Simulation summary

Compound & Symmetry & Case & Theory & E(ε) − E(0) [meV atom⁻¹] & Mean in-plane stress σ∥ (positive = tensile) [GPa] \\
\hline
In2Al3N5 & R3m & -1% biaxial strain in the (0001) plane & PET-MAD-S 1.6+D3(BJ) (machine-learned potential) & 2.794 & -3.835 \\
Ga₂InAs₂Sb & P3m1 & under biaxial strain of +2% in the (101̄0) plane, other dimensions fixed & DFT-LDA & 8.931 & 2.723 \\